Computed values

Mg4PdPt [I422]; DFT-r2SCAN; incompressibility 72 GPa
LaTaO4 [C2/c]; DFT-HSE06; calculated Eg (direct) 5.87 eV